With r2SCAN+rVV10, we obtain for a P213 RuSi(100)/P3221 SiO2(10-11) junction, lattice match 4 a minimum distance across the interface d_min of 1.70 Å.

With r2SCAN+rVV10, we obtain for R32 Ni3S2(10-11) on Ia-3 Mg3P2(100) a minimum distance across the interface d_min of 2.18 Å and an interfacial dipole shift of 0.613 eV.

Calculations on a Pm-3m TmTl(110)/P2/c InNbO4(110) junction with r2SCAN+rVV10 yield a minimum distance across the interface d_min of 2.07 Å and an interfacial dipole shift of -0.0339 eV.

Calculations on a Pnma Co2Si(001)/R-3m B6As(10-11) junction with r2SCAN+rVV10 yield a minimum distance across the interface d_min of 2.05 Å and an interfacial dipole shift of -0.629 eV.

With r2SCAN+rVV10, we obtain for an Im-3m K(110)/I-42d CuGaTe2(110) junction a minimum distance across the interface d_min of 3.06 Å and an interfacial dipole shift of -2.33 eV.

Calculations on P63/mmc Sr(10-10) on Fm-3m PbF2(111), fit 2 with r2SCAN+rVV10 yield a minimum distance across the interface d_min of 2.31 Å and an interfacial dipole shift of -0.396 eV.

With r2SCAN+rVV10, we obtain for an I4/mcm Co2B(211)/R-3m KLaO2(10-14) junction a minimum distance across the interface d_min of 1.39 Å and an interfacial dipole shift of 3.47 eV.

Calculations on a P42/mnm SnO2(110)/P3121 BiPO4(10-10) junction with r2SCAN+rVV10 yield a minimum distance across the interface d_min of 2.08 Å.

With r2SCAN+rVV10, we obtain for a Fm-3m Al(110)/P4/nmm LaCuOSe(102) junction, lattice match 3 a minimum distance across the interface d_min of 1.82 Å and an interfacial dipole shift of 0.910 eV.

With r2SCAN+rVV10, we obtain for a R-3m Pt3Te4(0001)/Fm-3m MgO(100) junction a minimum distance across the interface d_min of 3.21 Å and an interfacial dipole shift of 0.529 eV.

With r2SCAN+rVV10, we obtain for a Pnma PdSi(101)/R-3c Ga2O3(0001) junction a minimum distance across the interface d_min of 1.72 Å and an interfacial dipole shift of -0.316 eV.

With r2SCAN+rVV10, we obtain for a C2/c BeP2(11-1)/Fd-3m C(100) junction a minimum distance across the interface d_min of 1.74 Å.

Calculations on Cmmm Ta5B6(010) on Fm-3m Cu(110), fit 3 with r2SCAN+rVV10 yield a minimum distance across the interface d_min of 1.97 Å.

Calculations on Fm-3m LaSe(100) on Pbca HfO2(001) with r2SCAN+rVV10 yield a minimum distance across the interface d_min of 2.27 Å and an interfacial dipole shift of -1.65 eV.

With r2SCAN+rVV10, we obtain for a Fm-3m Cu(111)/Pnma TlAgTe(001) junction a minimum distance across the interface d_min of 2.53 Å and an interfacial dipole shift of 0.373 eV.

Calculations on a Fm-3m Pt(100)/Fm-3m MgSe(100) junction with r2SCAN+rVV10 yield a minimum distance across the interface d_min of 2.63 Å and an interfacial dipole shift of 2.28 eV.